DFT results

At the PBEsol level, GaAl₄B₅P₈As₂ (Cm) (remark: doubtful: it relaxed to a cell whose proportions differ from the given one's by over 8%) shows a volume per atom of 16.1 A^3/atom.